DFT results

At the HSE12 level, ordered Hg₀.₈Zn₀.₂S (I4̄m2) shows a computed direct gap Eg,dir of 1.121 eV.

At the r²SCAN+D3(BJ)-ATM level, the neutral Ga vacancy (site 2 of 2) in Ga₂AlSb₃ (P6₃mc) (36-atom cell, from the pure elements) (remark: doubtful) shows a formation energy E_f of 2.52 eV.

According to PBEsol+D3(BJ), the (11-20) surface of BeZnTe2 (P3m1) (10.3 Å film) has an ionization potential of 5.29 eV.

According to PET-OMat-S (machine-learned potential), Rh₂NiInB (P4/mmm) has an average volume per atom of 13.5 Å³ per atom.

At the DFT-PBEsol level, the neutral In vacancy (5-fold site) in RbIn₄ (I4/mmm) (25-atom cell, In-rich) shows a formation energy E_f of 1.11 eV.

According to DFT (r2SCAN), Sb substituting for S (site 4 of 4) in ordered Cd₀.₈Hg₀.₂S₀.₈Se₀.₂ (P1) (1 in 16) has an energy of substitution of 2.21 eV.

According to DFT (LDA), a neutral Pt vacancy (7-fold site) in Ca3Pt7Al2 (C2/m) (36-atom cell) has a D(E) averaged from about 0.4 eV below to about 0.4 eV above EF of 0.430 states/eV per atom.

At the SOGGA11 level, neutral antisite Ag on the Rh sublattice (site 2 of 3) in Sr₂Rh₄AgSn₃ (P4̄m2) (30-atom cell) shows a D(E) averaged from about 0.4 eV below to about 0.4 eV above EF of 0.527 states/eV per atom.